DFT results

Task: estimate the r2SCAN meta-GGA result for Se on N's site in InAl7N8 [Cm] (an ordered alloy, on the 2a site with 4 Al neighbours at a mean 1.94 Å) (remark: this charge state isn't settled).
Answer: distance between Se and its nearest neighbor Al in the 0 charge state 2.32 Å and Se displacement from the ideal lattice site, charge state 0 0.14 Å